Task: estimate the rev-vdW-DF2//r²SCAN+rVV10 result for 4H-SiC(112̄0), clean before adsorbing 22.4 H nm⁻² (simulation cell with a 1.07 nm² cross-section parallel to the surface) (remark: a rebuilt layer, which a real surface needn't reach; r2SCAN+rVV10 missed its lab check on level shifts).
Answer: shift of the vacuum level from the unmodified surface (against the potential deep in the slab) -0.80 eV

Q: What does r²SCAN+rVV10 give for α-quartz SiO2(10-10) with 7.6 vicinal silanols per nm², after adsorbing 0.8 HF per nm² (simulation cell with a 1.31 nm² cross-section parallel to the surface)?
A: The shift of the vacuum level from the unmodified surface (against the potential deep in the slab) is 0.00 eV.